Within r²SCAN+rVV10//rev-vdW-DF2, the TaCl* to Ta* + Cl* step over Al-terminated Al<sub>3</sub>Ta(110) pre-covered by I at 2.9 per nm² (supercell area of 1.4 nm²) (remark: the same calculation in rev-vdW-DF2 missed its lab check on clean surfaces' barriers; an adsorbed state may be short-lived) is found to have an activation energy from the adsorbed reactant of 0.43 eV and an activation energy of the reverse reaction from the separately adsorbed products of 0.24 eV.
Within r²SCAN+rVV10//rev-vdW-DF2, CH<sub>3</sub>CH<sub>2</sub>I(ads) → C<sub>2</sub>H<sub>5</sub>(ads) + I(ads) on Ru(0001) at a PF<sub>3</sub> precoverage of 2.9 nm⁻² (supercell area of 1.02 nm²) (remark: the same calculation in rev-vdW-DF2 missed its lab check on clean surfaces' barriers) is found to have an activation energy from the adsorbed reactant of 0.40 eV, an activation energy of the reverse reaction from the separately adsorbed products of 2.16 eV and a coverage-induced shift of the transition-state energy from its clean-surface value, both relative to the gas phase of 0.19 eV.
Within r²SCAN+rVV10//rev-vdW-DF2, the reaction Ni(iPr-amd)* → Ni(CH3CH(CH3)NC(CH3)NC(CH3)CH3)* + H* on Al-terminated Ni2Al3(10-11) (iPr-amd: N,N'-diisopropylacetamidinate) (remark: the same calculation in rev-vdW-DF2 missed its lab check; the barrier may be too low, as DFT didn't follow the whole path) is found to have an activation energy from the adsorbed reactant of 1.71 eV.
Within r²SCAN+rVV10//rev-vdW-DF2, the reaction Co(iPr-amd)2* → Co(CH3CH(CH3)NC(CH2)NCH(CH3)CH3)(iPr-amd)* + H* on Si-terminated CoSi2(111) precovered with 2.0 N(CH3)2 per nm² (1.49 nm² cell, iPr-amd: N,N'-diisopropylacetamidinate) (remark: the same calculation in rev-vdW-DF2 missed its lab check on clean surfaces' barriers; may be bound too weakly, as this method favours another spin) is found to have an activation energy from the adsorbed reactant of 1.10 eV and a saddle-point energy with respect to the gaseous reactant of 0.12 eV.
the reaction Ni(Me-amd)2* → Ni(CH3NC(CH3)NCH2)(Me-amd)* + H* on Ni/Si-terminated NiSi(111) precovered with 1.3 Me-amd per nm² (1.54 nm² cell, Me-amd: N,N'-dimethylacetamidinate) was studied in RPBE//rev-vdW-DF2, where its activation energy from the adsorbed reactant equals 0.93 eV, its saddle-point energy with respect to the gaseous reactant equals -0.16 eV and its coverage-induced shift of the transition-state energy from its clean-surface value, both relative to the gas phase equals 0.79 eV.
Within rev-vdW-DF2, RuCl<sub>2</sub>* → RuCl* + Cl* on Ru/Si-terminated RuSi(110) (CsCl-type) with 14.4 Si per nm² already adsorbed (supercell area of 0.97 nm²) (remark: this method missed its lab check on clean surfaces' barriers; the surface itself rearranges; an adsorbed state may be short-lived; the saddle has no imaginary mode on a rigid slab; a lower path, on which other bonds change too, may exist) is found to have an activation energy from the adsorbed reactant of 0.47 eV.
the elementary step NH<sub>2</sub>* + * → NH* + H* on Mo<sub>5</sub>Si<sub>3</sub>(110) with Si termination was studied in r²SCAN+rVV10//rev-vdW-DF2 (remark: the same calculation in rev-vdW-DF2 missed its lab check), where its activation energy from the adsorbed reactant equals 1.38 eV.
Within r²SCAN+rVV10//rev-vdW-DF2, the reaction IrCl(CO)3* → IrCl(CO)2* + CO* on Ir(111) precovered with 5.8 NH per nm² (1.03 nm² cell) (remark: the same calculation in rev-vdW-DF2 missed its lab check on clean surfaces' barriers; a bond is so stretched that an adsorbate may be little more than its pieces; the layer rearranges into a higher form than its reference, and a lower one may exist) is found to have an activation energy from the adsorbed reactant of 0.26 eV.
Within r²SCAN+rVV10//rev-vdW-DF2, the formation of 2 H* from surface-bound H<sub>2</sub> on the (211) facet of Rh with an adlayer of 2.2 acetylacetonate ligands per nm² (1.78 nm² cell, acac: acetylacetonate) (remark: the same calculation in rev-vdW-DF2 missed its lab check on clean surfaces' barriers; it may split as it lands; the slab's lower magnetic state isn't used) is found to have an activation energy from the adsorbed reactant of 0.01 eV.
Within RPBE//rev-vdW-DF2, H<sub>2</sub>* → 2 H* on the (100) facet of CoSi, Co/Si-terminated and precovered with 8.5 Cl per nm² (supercell area of 1.17 nm²) (remark: the surface itself rearranges; the reactant is unbound in this method, so this means little) is found to have an activation energy from the adsorbed reactant of 0.19 eV.
the decomposition of adsorbed TiF<sub>4</sub> to adsorbed TiF<sub>3</sub> and adsorbed F on silicon-terminated C54 TiSi<sub>2</sub>(111) with 10.3 preadsorbed chlorine atoms per square nanometer (supercell area of 1.36 nm²) was studied in r²SCAN+rVV10//rev-vdW-DF2 (remark: the same calculation in rev-vdW-DF2 missed its lab check on clean surfaces' barriers; the surface itself rearranges; the layer rearranges into a lower form than its reference; counts from the reactant's rearranged layer; the top may be too high, as its layer is in a higher form than the reactant's; may include a further rebuilding of the surface; a lower path, on which other bonds change too, may exist; only an estimate, as no saddle converged), where its activation energy from the adsorbed reactant equals 2.53 eV.
the reaction Pt(CH<sub>2</sub>CHCH<sub>2</sub>)<sub>2</sub>* → Pt(CH<sub>2</sub>CHCH<sub>2</sub>)(CH<sub>2</sub>CHCH)* + H* on Si-terminated PtSi(011) (axes b < a < c) precovered with 5.7 Cl per nm² (supercell area of 1.58 nm²) was studied in optB88-vdW//rev-vdW-DF2 (remark: the same calculation in rev-vdW-DF2 missed its lab check on clean surfaces' barriers; the layer rearranges into a higher form than its reference, and a lower one may exist; the barrier may be too low, as DFT didn't follow the whole path), where its activation energy from the adsorbed reactant equals 0.94 eV, its saddle-point energy with respect to the gaseous reactant equals 0.18 eV and its coverage-induced shift of the transition-state energy from its clean-surface value, both relative to the gas phase equals 3.08 eV.
the reaction TiI* → Ti* + I* on Al-terminated γ-TiAl(110) precovered with 17.5 Al per nm² (supercell area of 1.37 nm²) was studied in rev-vdW-DF2 (remark: this method missed its lab check on clean surfaces' barriers), where its activation energy from the adsorbed reactant equals 0.93 eV, its activation energy of the reverse reaction from the separately adsorbed products equals 0.29 eV and its coverage-induced shift of the transition-state energy from its clean-surface value, both relative to the gas phase equals 0.17 eV.
the reaction SiH<sub>3</sub>N(CH<sub>3</sub>)<sub>2</sub>* → N(CH<sub>3</sub>)<sub>2</sub>* + SiH<sub>3</sub>* on Si-terminated tetragonal WSi<sub>2</sub>(112) precovered with 6.4 Br per nm² (supercell area of 1.24 nm²) was studied in RPBE//rev-vdW-DF2 (remark: the surface itself rearranges; the layer has a lower arrangement that the search missed; the reactant is unbound in this method, so this means little), where its activation energy from the adsorbed reactant equals 3.17 eV.
the reaction SiH<sub>2</sub>Cl<sub>2</sub>* → SiHCl<sub>2</sub>* + H* on Ni-terminated δ-Ni<sub>2</sub>Si(100) (b < a < c) with 22.9 Ni per nm² preadsorbed (supercell area of 1.05 nm²) was studied in optB88-vdW//rev-vdW-DF2 (remark: the same calculation in rev-vdW-DF2 missed its lab check on clean surfaces' barriers; an adsorbed state may be short-lived; it may split as it lands; the saddle is mainly another motion than the bond's breaking), where its activation energy from the adsorbed reactant equals 0.05 eV.
the reaction HfH(NH2)CpCl2* → HfH(NH2)Cl2* + (Cp)* on Hf/N-terminated HfN(100) was studied in optB88-vdW//rev-vdW-DF2 (remark: the same calculation in rev-vdW-DF2 missed its lab check), where its activation energy from the adsorbed reactant equals 0.79 eV.